| Formula | System | Theory | Remark | Core-level F 1s binding energy (from the vacuum level of the adsorbate-free surface, calibrated to one measured line) [eV] |
|---|---|---|---|---|
| bare monoclinic-phase HfO₂ (-111) substrate | F atom (bonded to C; F-C 1.36 Å; one of 4 alike) of intact adsorbed hexafluorobutadiene, coverage 0.76 per nm² | HSE06 ΔSCF on r²SCAN+rVV10 geometries | its lab check passed, but had no case like this; at best metastable, as a reacted form is lower | 692.14 |